Relaxed structures from a DFT study of Zn on Al's site near the interface of amorphous Al2O3 on amorphous InGa3Zn2O8

They can include metastable forms and reference structures, such as a clean host or a free molecule. Learned potentials proposed many of the starting structures, and made any amorphous part.

A periodic cell (Al51Ga30In10O158Zn21, net moment 1 μB), relaxed in HSE06:
270
Lattice="11 0 0 0 11 0 0 0 25.3497" pbc="T T T"
Ga 8.372 3.94 0.218
O 7.868 9.362 0.217
O 0.276 9.897 0.266
In 2.529 3.897 0.4
Zn 7.537 0.306 0.697
Zn 3.593 0.683 0.669
O 5.614 7.189 0.707
Ga 5.541 5.238 0.944
Ga 9.582 9.081 0.921
Ga 3.436 7.331 0.978
O 3.684 5.464 1.116
O 8.945 5.492 1.147
O 5.788 3.185 1.195
In 10.974 6.188 1.23
O 1.509 7.713 1.169
O 8.981 2.862 1.596
O 0.337 0.991 1.728
O 2.967 2.304 1.668
Zn 10.929 2.879 1.651
O 3.275 10.127 1.743
Zn 1.433 9.69 1.881
O 8.976 10.539 2.138
O 6.281 0.353 2.19
O 0.74 4.482 2.333
O 9.873 7.798 2.322
Ga 6.045 2.098 2.612
O 3.924 7.818 2.743
O 5.984 5.515 2.78
Zn 8.3 6.412 2.773
Ga 10.284 0.385 3.127
O 7.244 8.001 3.098
Zn 8.681 3.672 3.277
Ga 5.607 7.293 3.308
Ga 2.823 2.021 3.451
Ga 3.84 9.884 3.453
In 7.282 10.007 3.471
O 0.368 9.84 3.585
O 7.28 2.445 3.936
O 4.65 2.542 3.853
Zn 4.772 4.579 3.903
O 0.941 6.733 3.885
Ga 10.703 8.084 3.96
O 2.858 0.362 4.139
Ga 1.254 4.824 4.07
O 9.999 1.83 4.282
O 8.684 5.236 4.311
Zn 2.797 7.137 4.282
O 5.41 9.75 4.38
O 1.755 2.959 4.566
O 3.095 5.211 4.656
O 2.944 8.918 5.004
O 8.614 10.668 4.953
O 5.122 7.213 5.133
Zn 1.587 10.338 5.115
Ga 8.297 1.511 5.21
Ga 5.469 2.452 5.56
O 5.894 4.257 5.618
O 10.024 8.021 5.635
O 0.514 4.697 5.811
Zn 10.687 2.911 5.863
Ga 4.598 8.84 5.954
O 6.629 1.15 6.104
In 7.795 4.968 6.214
Zn 4.79 5.863 6.409
O 8.746 2.843 6.502
In 2.43 3.859 6.504
Zn 10.735 6.331 6.585
O 4.037 2.441 6.734
In 9.109 9.572 6.711
O 0.565 10.29 6.699
O 4.526 10.43 6.974
O 7.087 9.173 7.227
O 0.951 2.476 7.447
Ga 6.292 10.812 7.366
O 9.18 5.708 7.472
O 1.31 7.059 7.482
O 6.296 6.011 7.645
O 3.611 5.082 7.725
Zn 1.479 0.599 7.768
O 4.207 8.034 7.762
Ga 0.84 8.749 7.788
O 8.858 0.254 8.098
Ga 4.43 1.918 8.445
In 8.038 2.209 8.495
O 10.102 8.844 8.49
Ga 3.85 9.77 8.647
O 6.113 1.16 8.687
Zn 2.855 6.685 8.7
In 6.168 7.817 8.768
O 3.139 0.727 8.868
Ga 5.433 4.826 8.93
O 2.03 9.517 8.907
O 7.11 3.986 9.037
Ga 0.363 2.751 9.211
Zn 8.764 5.136 9.248
O 9.646 3.223 9.548
O 4.471 3.299 9.646
O 5.468 9.686 9.607
O 0.248 0.881 9.7
Ga 9.588 10.942 9.807
O 1.574 3.97 9.866
O 4.834 6.289 9.947
Ga 9.483 7.912 9.943
O 7.768 7.299 9.969
Zn 1.923 0.058 10.354
O 10.041 6.238 10.405
Zn 6.297 0.223 10.538
O 8.213 1.021 10.567
O 2.082 6.904 10.642
Ga 3.064 3.368 10.823
O 9.763 9.478 11.012
In 0.704 5.407 11.247
O 2.97 9.802 11.323
O 2.438 1.764 11.504
In 9.172 2.606 11.679
Ga 4.422 6.365 11.748
Zn 7.835 6.296 11.757
Ga 2.184 8.288 11.881
O 3.531 4.681 12.045
O 5.329 0.942 12.054
O 10.98 3.573 12.121
O 8.166 4.423 12.12
O 6.064 6.944 12.366
Zn 3.663 0.149 12.516
O 10.301 1.078 12.813
Ga 1.073 1.574 12.793
Ga 9.854 9.106 12.88
O 3.496 7.483 12.96
O 8.501 7.837 12.995
O 0.641 8.367 12.991
Ga 6.184 1.765 13.41
O 0.594 5.703 13.354
O 1.978 0.089 13.51
Ga 6.731 8.243 13.514
O 8.028 2.093 13.617
O 5.936 3.563 13.611
Al 7.753 4.021 13.791
Zn 4.111 4.113 13.769
O 6.608 10.031 13.817
Al 0.154 4.092 13.906
O 1.387 2.816 14.049
Al 0.727 7.141 14.31
O 9.713 10.049 14.459
Ga 9.448 0.962 14.575
O 9.511 4.063 14.632
O 7.366 5.492 14.698
Al 3.764 7.512 14.778
O 4.22 5.72 15.005
O 5.532 1.326 15.134
O 5.802 7.621 15.081
O 3.387 9.307 15.092
Al 2.054 10.522 15.142
O 2.131 6.847 15.282
O 10.375 7.48 15.348
Zn 9 6.197 15.421
Al 6.519 10.825 15.361
O 3.338 3.444 15.526
Al 5.893 5.769 15.629
Al 1.542 2.545 15.823
O 8.092 0.419 15.913
O 10.568 1.929 15.863
O 0.887 4.328 15.864
Al 2.576 5.157 15.857
Al 10.039 9.1 16.012
O 2.375 0.988 16.05
O 0.739 9.756 16.068
Al 4.838 2.685 16.167
O 8.236 8.609 16.296
Al 9.803 3.521 16.43
O 5.85 4.114 16.494
O 5.737 9.817 16.54
Al 4.083 9.383 16.727
Al 6.48 8.176 16.754
O 8.13 2.845 17.006
O 9.038 5.093 17.025
O 4.18 7.679 17.053
O 6.707 6.383 17.173
Al 7.371 4.421 17.371
Al 8.058 1.192 17.498
O 2.679 5.324 17.603
O 4.42 1.95 17.675
O 2.971 10.225 17.665
O 1.662 2.584 17.77
Al 1.241 9.651 17.79
Al 2.797 1.054 17.92
Al 2.973 6.99 18.149
O 10.302 9.141 18.099
O 10.449 3.457 18.209
O 1.51 7.973 18.208
O 6.636 0.604 18.346
Al 1.297 4.348 18.331
O 6.966 8.54 18.439
O 9.477 0.817 18.486
O 1.008 0.234 18.598
Al 0.044 1.81 18.551
O 0.233 5.74 18.575
Al 9.566 5.073 18.907
Al 7.359 6.806 18.905
Al 10.856 7.44 18.926
O 7.563 4.808 19.097
O 9.102 6.881 19.067
Al 5.245 1.562 19.222
Al 6.488 10.076 19.397
Al 9.575 10.258 19.35
O 4.843 9.359 19.647
O 3.512 0.946 19.677
O 3.562 6.812 19.78
O 6.06 2.921 20.14
O 1.987 4.258 20.062
O 6.069 6.475 20.096
O 8.077 10.069 20.219
O 0.59 1.907 20.261
Al 1.1 0.163 20.485
Al 6.245 4.721 20.519
O 5.831 0.472 20.633
O 9.873 4.721 20.648
O 0.292 7.516 20.647
Al 5.013 7.845 20.647
O 2.211 9.75 20.582
Al 3.889 10.476 20.674
Al 3.038 5.508 20.817
O 10.552 10.337 20.776
Al 1.408 3.054 21.245
O 4.463 4.613 21.389
Al 6.674 1.837 21.485
Al 0.128 5.848 21.5
Al 1.825 8.157 21.521
O 6.343 8.622 21.617
O 1.885 6.26 21.911
O 3.687 8.211 21.881
Al 7.713 9.586 21.891
O 8.35 2.358 21.974
O 7.279 4.888 22.03
Al 8.973 4.238 22.131
O 1.115 0.401 22.277
O 2.777 2.462 22.258
O 0.49 3.993 22.382
O 4.016 10.942 22.477
Al 10.728 10.184 22.591
Al 4.23 3.397 22.656
O 9.87 6.051 22.74
O 9.199 9.067 22.714
O 5.716 2.46 22.846
O 7.211 0.109 22.851
Al 2.583 0.833 23.042
O 0.909 8.828 23.027
Al 6.66 5.776 23.439
O 5.094 6.413 23.42
Al 8.535 1.371 23.46
Al 9.334 7.482 23.537
Al 4.298 7.929 23.481
Al 5.478 10.816 23.513
O 10.038 0.485 23.864
O 9.326 3.795 23.937
O 7.665 7.119 24.028
Al 0.091 3.975 24.058
O 5.465 9.158 24.144
O 4.115 3.49 24.415
O 2.965 8.029 24.631
O 2.158 0.561 24.692
Al 5.772 2.595 24.765
O 6.698 4.594 24.827
Al 1.13 8.391 24.771
O 5.179 0.867 24.897
O 7.591 1.913 24.864
O 0.973 5.154 25.005
O 10.346 7.705 24.979
O 0.564 2.599 25.059
Al 6.655 8.194 25.052
Al 0.446 0.756 25.213

A periodic cell (Al51Ga30In10O158Zn21, charge +1), relaxed in HSE06:
270
Lattice="11 0 0 0 11 0 0 0 25.3497" pbc="T T T"
Ga 8.382 3.919 0.203
O 7.882 9.365 0.222
O 0.288 9.904 0.269
In 2.514 3.893 0.41
O 5.592 7.149 0.642
Zn 7.581 0.326 0.732
Zn 3.59 0.687 0.704
Ga 9.593 9.085 0.937
Ga 5.53 5.211 0.961
Ga 3.42 7.314 1.01
O 3.673 5.45 1.139
O 8.954 5.478 1.118
O 5.774 3.189 1.201
In 10.98 6.184 1.249
O 1.511 7.718 1.193
O 8.991 2.843 1.576
O 0.343 0.993 1.735
O 2.963 2.308 1.68
Zn 10.937 2.879 1.661
O 3.292 10.104 1.741
Zn 1.441 9.719 1.894
O 8.987 10.547 2.135
O 6.285 0.354 2.188
O 0.756 4.479 2.335
O 9.869 7.791 2.324
Ga 6.04 2.095 2.618
Zn 8.296 6.406 2.749
O 5.984 5.523 2.783
O 3.941 7.803 2.757
O 7.231 8.008 3.026
Ga 10.287 0.388 3.145
Zn 8.701 3.652 3.267
Ga 5.617 7.292 3.351
Ga 2.825 2.026 3.465
Ga 3.853 9.877 3.458
In 7.286 10.004 3.467
O 0.374 9.843 3.586
O 7.287 2.447 3.921
O 4.651 2.54 3.859
Zn 4.769 4.573 3.899
O 0.945 6.729 3.873
Ga 10.709 8.083 3.954
O 2.865 0.357 4.124
Ga 1.264 4.824 4.082
O 10.001 1.852 4.271
O 8.69 5.233 4.276
Zn 2.789 7.144 4.3
O 5.424 9.737 4.38
O 1.764 2.971 4.578
O 3.111 5.226 4.678
O 8.632 10.678 4.926
O 2.965 8.919 5.009
Zn 1.605 10.343 5.121
Ga 8.294 1.517 5.201
O 5.167 7.221 5.168
Ga 5.462 2.449 5.572
O 5.896 4.254 5.607
O 10.006 8.017 5.61
O 0.515 4.706 5.818
Zn 10.691 2.913 5.872
Ga 4.616 8.851 5.975
O 6.631 1.148 6.099
In 7.8 4.962 6.174
Zn 4.786 5.847 6.396
O 8.739 2.86 6.479
In 2.42 3.864 6.538
Zn 10.736 6.351 6.58
O 4.035 2.455 6.744
In 9.103 9.572 6.689
O 0.574 10.305 6.688
O 4.526 10.446 6.979
O 7.08 9.175 7.212
O 0.947 2.483 7.446
O 9.162 5.729 7.439
O 1.333 7.079 7.439
Ga 6.295 10.817 7.384
O 6.294 6.01 7.632
O 3.628 5.096 7.734
Zn 1.47 0.603 7.793
O 4.217 8.05 7.774
Ga 0.855 8.764 7.773
O 8.861 0.264 8.067
O 10.103 8.824 8.424
Ga 4.436 1.93 8.454
In 8.036 2.221 8.465
O 6.122 1.18 8.685
Zn 2.871 6.72 8.677
Ga 3.849 9.797 8.661
In 6.171 7.825 8.779
O 3.146 0.744 8.886
Ga 5.43 4.839 8.943
O 2.026 9.542 8.908
O 7.115 4.012 9.016
Ga 0.367 2.772 9.224
Zn 8.769 5.157 9.228
O 9.635 3.234 9.496
O 5.488 9.711 9.591
O 0.261 0.898 9.688
O 4.494 3.308 9.655
O 1.628 3.98 9.807
Ga 9.594 10.971 9.773
O 7.786 7.265 9.936
Ga 9.488 7.913 9.885
O 4.885 6.306 9.964
O 10.095 6.253 10.31
Zn 1.939 0.102 10.387
O 8.212 1.029 10.541
Zn 6.29 0.241 10.556
O 2.147 6.94 10.592
Ga 3.085 3.381 10.829
O 9.782 9.488 10.929
In 0.766 5.453 11.146
O 3.003 9.836 11.324
O 2.446 1.799 11.538
In 9.133 2.62 11.637
Zn 7.829 6.314 11.76
Ga 4.455 6.378 11.769
O 10.976 3.596 11.936
Ga 2.237 8.305 11.859
O 3.548 4.698 12.041
O 5.316 0.975 12.058
O 8.19 4.449 12.145
O 6.084 6.951 12.404
Zn 3.685 0.133 12.576
O 10.322 1.204 12.8
Ga 1.107 1.61 12.838
Ga 9.88 9.089 12.77
O 8.506 7.864 12.916
O 0.666 8.344 12.909
O 3.499 7.478 12.974
O 0.603 5.671 13.258
Ga 6.182 1.786 13.417
O 1.969 0.115 13.537
O 8.023 2.095 13.606
O 5.955 3.586 13.626
Ga 6.768 8.258 13.565
Al 0.022 4.084 13.654
Al 7.777 4.044 13.827
Zn 4.133 4.146 13.772
O 6.566 10.053 13.799
O 1.28 2.926 14.086
Al 0.755 7.095 14.218
O 9.752 10.124 14.271
Ga 9.451 1.014 14.54
O 9.542 4.011 14.597
O 7.394 5.475 14.791
Al 3.758 7.497 14.826
O 4.232 5.707 15.026
O 5.549 1.34 15.147
O 5.802 7.63 15.102
O 3.34 9.31 15.078
O 2.113 6.766 15.241
O 10.438 7.476 15.233
Al 1.99 10.503 15.17
Al 6.531 10.829 15.351
O 3.315 3.431 15.513
Zn 8.852 6.484 15.606
Al 5.889 5.804 15.664
Al 9.932 9.095 15.732
O 8.131 0.381 15.907
O 10.57 1.918 15.89
Al 1.467 2.527 15.854
Al 2.594 5.127 15.887
O 2.327 0.979 16.052
O 8.294 8.474 16.051
O 0.616 9.777 16.087
Al 4.83 2.697 16.168
O 0.893 4.287 16.203
Al 9.863 3.57 16.405
O 5.829 4.13 16.539
O 5.758 9.817 16.55
Al 6.691 8.25 16.719
Al 4.088 9.374 16.698
O 8.158 2.856 16.963
O 9.077 5.126 17.04
O 4.075 7.661 16.961
O 6.735 6.411 17.197
Al 7.397 4.427 17.332
Al 8.091 1.202 17.478
O 2.711 5.321 17.638
O 2.929 10.183 17.643
O 4.399 1.922 17.656
O 1.637 2.509 17.834
Al 1.144 9.624 17.802
Al 2.769 1.016 17.917
Al 2.954 6.998 18.117
Al 1.249 4.32 18.184
O 1.48 7.942 18.233
O 10.414 3.44 18.26
O 10.334 9.113 18.32
O 6.657 0.622 18.351
O 9.462 0.808 18.535
O 6.955 8.547 18.479
Al 0.035 1.793 18.593
O 0.996 0.2 18.657
O 0.22 5.72 18.692
Al 9.531 5.011 18.944
Al 7.332 6.828 18.907
Al 10.824 7.445 18.921
O 7.559 4.78 19.089
O 9.093 6.844 19.148
Al 5.235 1.562 19.19
Al 6.492 10.074 19.358
Al 9.555 10.259 19.422
O 3.505 0.944 19.67
O 3.592 6.83 19.746
O 4.854 9.351 19.714
O 1.963 4.24 20.016
O 6.03 2.912 20.145
O 6.072 6.46 20.12
O 0.554 1.882 20.322
O 8.037 10.062 20.279
Al 1.085 0.142 20.523
Al 6.246 4.702 20.494
O 5.791 0.462 20.629
O 2.238 9.75 20.638
O 9.812 4.652 20.708
Al 3.042 5.473 20.685
O 0.273 7.455 20.696
Al 4.995 7.814 20.653
Al 3.922 10.525 20.687
O 10.537 10.314 20.853
Al 1.439 3.041 21.221
O 4.428 4.616 21.374
Al 6.621 1.814 21.481
Al 0.079 5.721 21.544
Al 1.859 8.223 21.58
O 1.852 6.317 21.743
O 6.33 8.553 21.69
O 3.688 8.137 21.927
Al 7.697 9.565 21.94
O 8.306 2.301 21.97
O 7.245 4.854 22.033
Al 8.87 4.101 22.123
O 2.79 2.436 22.247
O 1.119 0.376 22.323
O 0.602 4.053 22.381
O 4.017 10.918 22.507
Al 4.216 3.401 22.657
Al 10.718 10.188 22.651
O 9.912 6.059 22.797
O 9.189 9.056 22.754
O 7.18 0.08 22.88
O 5.697 2.456 22.85
Al 2.589 0.827 23.067
O 0.909 8.81 23.052
O 5.093 6.379 23.404
Al 8.504 1.33 23.473
Al 6.675 5.758 23.452
Al 4.317 7.91 23.532
Al 9.343 7.476 23.576
Al 5.463 10.813 23.56
O 10.019 0.481 23.888
O 9.331 3.756 23.892
Al 0.094 3.998 24.044
O 7.666 7.107 24.039
O 5.48 9.143 24.16
O 4.104 3.509 24.413
O 2.963 8 24.646
O 2.164 0.576 24.718
Al 5.757 2.602 24.772
O 6.701 4.571 24.823
Al 1.131 8.387 24.807
O 5.158 0.879 24.915
O 7.577 1.912 24.866
O 0.561 2.616 25.05
O 0.975 5.172 25
O 10.352 7.711 25.009
Al 6.68 8.19 25.08
Al 0.451 0.77 25.229
